{"formula": "BaO", "sg": "F-43m, no. 216", "xc": "HSE06", "computed band gap [eV]": 3.58, "experiment": "BaO (phase not stated): band gap = 3.8 eV (123 to 303 K)"}
{"formula": "Rh₄Tm₅Ge₁₀ (221)", "sg": "P4/mbm, no. 127", "xc": "the study of adsorption in BEEF-vdW (on RPBE's structures)", "spread of the adsorption energy of H over BEEF-vdW's ensemble [eV]": 0.07, "spread of the adsorption energy of CO over BEEF-vdW's ensemble [eV]": 0.13, "spread of the adsorption energy of H less that of CO over BEEF-vdW's ensemble [eV]": 0.10}
{"formula": "Hg₂Ir₂La₅", "sg": "Cmce, no. 64", "xc": "r²SCAN", "mean energy of a set of vacancies [eV]": 0.78}
{"formula": "Mg₃NaKO₄ (201)", "sg": "Cm, no. 8", "xc": "r²SCAN", "surface energy [J/m²]": 0.78}
{"formula": "Ga₄Fe₃V₉ (12-2)", "sg": "Pm, no. 6", "xc": "r²SCAN", "surface energy [J/m²]": 2.19}
{"formula": "ZnCd₃Te₄", "sg": "I-42m, no. 121", "xc": "r2SCAN+rVV10", "net magnetic moment [μB per atom]": 0.00}
{"formula": "Li11Sr3", "sg": "Immm", "xc": "r2SCAN+rVV10", "elongation of the equilibrium shape": 1, "flatness of the equilibrium shape": 1.014, "share of the equilibrium shape on its main form of face [%]": 24, "mean surface energy of the equilibrium shape [J/m²]": 0.48, "formation energy of a 5 nm particle [eV per atom]": 0.129, "sphericity of the equilibrium shape": 0.97}
{"formula": "SnUTe₄", "sg": "P2/m, no. 10", "xc": "r2SCAN+rVV10", "formation energy [eV per atom]": -0.49}
{"formula": "Cs2SrBr4", "sg": "I4/mmm", "xc": "r²SCAN", "formation energy [eV per atom]": -2.20}
{"formula": "Zn₂MgS₃", "sg": "Cmc2₁, no. 36", "xc": "r2SCAN+U, scaled to measurement", "energy of Mn²⁺'s emission from r2SCAN+U [eV]": 2.29}
{"formula": "CuBaO₂", "sg": "Cmcm, no. 63", "xc": "r²SCAN", "density [g/cm³]": 5.87, "energy above competing phases [meV/atom]": -26, "cohesive energy [eV/atom]": 4.77}
{"formula": "In₄ZnP₄S", "sg": "R3m, no. 160", "case": "Pd_In center", "xc": "the study of a defect (r2SCAN+rVV10, against HSE06's band edges)", "defect's formation energy in mid-gap, under the growth that favours it [eV]": 2.29}
{"formula": "In₃Hg₂Ag₃Te₈", "sg": "P-4, no. 81", "xc": "G0W0 with spin-orbit coupling", "computed band gap [eV]": 0.37}
{"formula": "Al₂ZnGeN₄", "sg": "I-42m, no. 121", "case": "Agᵢ center", "xc": "a hydrogen-like model (on r2SCAN's band mass)", "remark": "a hydrogen-like estimate", "defect's donor level, below the conduction-band bottom [eV]": 0.05}
{"formula": "Sr2ZnAsP", "sg": "Pmmn", "xc": "r2SCAN+rVV10", "net magnetic moment [μB per atom]": 0.00}
{"formula": "Cu₂Ba₂S₃", "sg": "C2/m, no. 12", "xc": "DD-r2SCANH with spin-orbit coupling", "excess of the least direct gap over the band gap by DD-r2SCANH [eV]": 0.54}
{"formula": "Au₆Ca₂Sb (10-10)", "sg": "P-3m1, no. 164", "xc": "r²SCAN", "work function [eV]": 4.39}
{"formula": "LuKO₂", "sg": "R-3m, no. 166", "xc": "r2SCAN+rVV10", "bulk modulus [GPa]": 100}
{"formula": "Ni₂ZrSrAs₂", "sg": "P6₃/mmc, no. 194", "xc": "r²SCAN", "shear modulus [GPa]": 51, "Young's modulus [GPa]": 133}
{"formula": "Ca2Pd5P2", "sg": "P4/mmm", "xc": "r²SCAN", "formation energy [eV per atom]": -0.86}
{"formula": "Rh₄Mn", "sg": "I4/m, no. 87", "xc": "r²SCAN", "bulk modulus [GPa]": 229}
{"formula": "ThCu2Ge2", "sg": "I4/mmm", "case": "(112) surface", "xc": "r²SCAN", "surface energy [J/m²]": 1.25}
{"formula": "Hf8C3N2", "sg": "C2/m", "case": "(221) surface", "xc": "r²SCAN", "work function [eV]": 3.58}
{"formula": "Ni5O6", "sg": "C2/m", "xc": "r²SCAN", "elongation of the equilibrium shape": 1.01, "flatness of the equilibrium shape": 1.131, "share of the equilibrium shape on its main form of face [%]": 52, "mean surface energy of the equilibrium shape [J/m²]": 1.05, "formation energy of a 5 nm particle [eV per atom]": -1.015}